First-principles data

With r2SCAN meta-GGA, we obtain for the (001) surface plane of gallium orthotantalate (GaTaO4) (C2/m, No. 12) (12.8 Å film) a CBM depth below vacuum of 3.1 eV. Calculations on a neutral Co-on-Mn antisite in a sheet of Mn2CoO6 (27-atom cell) with HSE06 hybrid DFT (remark: not the ground state) yield a CBM depth below vacuum of 6.7 eV. Calculations on the (11-20) surface plane of CdGaSbTe (R3m, No. 160) (8.8 Å film) with r2SCAN meta-GGA yield a CBM depth below vacuum of 3.8 eV. Calculations on the (11-20) surface plane of BaSrCl4 (R-3m, No. 166) (7.5 Å film) with PBEsol+D3(BJ) yield a CBM depth below vacuum of 1.5 eV. Calculations on an ultrathin sheet of Mo5S7SeTe2 with GGA-PBEsol (remark: doubtful) yield a CBM depth below vacuum of 4.0 eV. Calculations on the (100) surface plane of BeHg3Te4 (I-42m, No. 121) (15.7 Å film) with HSE06 hybrid DFT (remark: doubtful: the cells may differ in a second way, such as a distortion that only some of them made, so their differences needn't come from the stated change) yield a CBM depth below vacuum of 3.9 eV. With r2SCAN meta-GGA, we obtain for the (110) surface of Ba2Ta2O7 (C2/m) (12.4 Å film) a CBM depth below vacuum of 1.8 eV. With rVV10, we obtain for an ultrathin sheet of PtTeCl2 (P-1, No. 2) (1 layer) a CBM depth below vacuum of 5.6 eV. Calculations on the (110) surface plane of Cs2AgIrCl6 (Fm-3m, No. 225) (14.2 Å film) with HSE06 hybrid DFT yield a CBM depth below vacuum of 4.6 eV. With HISS, we obtain for the (010) surface plane of RbNa2Bi (Pmmn, No. 59) (10.8 Å film) a CBM depth below vacuum of 2.3 eV. With HSE12s, we obtain for the (010) surface of CaYCuTe3 (P21/m) (8.4 Å film) a CBM depth below vacuum of 3.3 eV. With GGA-PBEsol, we obtain for the (110) surface plane of KAuC2 (P4/mmm, No. 123) (14.9 Å film) a CBM depth below vacuum of 3.2 eV. With DFT-LDA, we obtain for an ultrathin sheet of diindium tritelluride (In2Te3) (P1, No. 1) (3 layers) (remark: doubtful) a CBM depth below vacuum of 5.4 eV. Calculations on a sheet of WO2Cl2 with GGA-PBEsol yield a CBM depth below vacuum of 5.9 eV. With HSE06+SOC, we obtain for an ultrathin sheet of SiBiTe3 a CBM depth below vacuum of 4.3 eV. With HSE06 hybrid DFT, we obtain for a neutral tellurium vacancy (V_Te) (site 5 of 5) in a sheet of In2Ga4Te5Se (36-atom cell) (remark: doubtful) a CBM depth below vacuum of 3.6 eV. With vdW-DF2, we obtain for the (11-20) surface of MgCuP (P63mc) (9.9 Å film) (remark: doubtful: the cells may differ in a second way, such as a distortion that only some of them made, so their differences needn't come from the stated change) a CBM depth below vacuum of 3.7 eV. Calculations on the (010) surface plane of BaCaSn (Pnma, No. 62) (10.5 Å film) with r2SCAN+SOC yield a CBM depth below vacuum of 2.3 eV. With HSE06 hybrid DFT, we obtain for the (110) surface plane of Bi2OSF2 (Pmc2_1, No. 26) (10.3 Å film) a CBM depth below vacuum of 3.9 eV. With HSE06 hybrid DFT, we obtain for the (11-20) surface of NbW2AlN4 (P3m1) (4.5 Å film) a CBM depth below vacuum of 3.2 eV. With BEEF-vdW, we obtain for the (100) surface plane of Cd5S2Se3 (Imm2, No. 44) (8.5 Å film) a CBM depth below vacuum of 4.6 eV. Calculations on the (001) surface plane of lanthanum orthovanadate (LaVO4) (I4_1/a, No. 88) (11.9 Å film) with mTASK yield a CBM depth below vacuum of 2.9 eV. Calculations on the (001) surface plane of AgGaOS (P2_1/c, No. 14) (8.7 Å film) with DFT-LDA yield a CBM depth below vacuum of 4.8 eV. With HISS, we obtain for the (010) surface plane of K2Sn3Te5 (C2/m, No. 12) (9.0 Å film) a CBM depth below vacuum of 4.3 eV. Calculations on an ultrathin sheet of thorium nitride iodide (ThNI) (P4/nmm, No. 129) (2 layers) with MS2 yield a CBM depth below vacuum of 3.2 eV. With DFT-LDA, we obtain for the (100) surface plane of ScTaCo2Bi2 (Pmn2_1, No. 31) (4.3 Å film) a CBM depth below vacuum of 4.2 eV. Calculations on the (100) surface of MgBeSn2As4 (I-4) (11.6 Å film) with r2SCAN+D3(BJ) yield a CBM depth below vacuum of 3.8 eV. With r2SCAN+D3(BJ), we obtain for an ultrathin sheet of C3NH5Br (P-1, No. 2) (1 layer) a CBM depth below vacuum of 2.9 eV. Calculations on the (110) surface plane of Cu2HgGeSe2Te2 (Fmm2, No. 42) (8.9 Å film) with HSE12 yield a CBM depth below vacuum of 4.7 eV. With GGA-PBEsol, we obtain for the (11-20) surface plane of KNCO (R3m, No. 160) (10.4 Å film) a CBM depth below vacuum of 1.3 eV. With r2SCAN meta-GGA, we obtain for the (11-20) surface plane of TlCdSbBr6 (P312, No. 149) (14.3 Å film) a CBM depth below vacuum of 3.6 eV. Calculations on the (11-20) surface plane of MgPb4S2Se3 (R3m, No. 160) (4.2 Å film) with r2SCAN meta-GGA (remark: doubtful: the cells may differ in a second way, such as a distortion that only some of them made, so their differences needn't come from the stated change) yield a CBM depth below vacuum of 2.9 eV.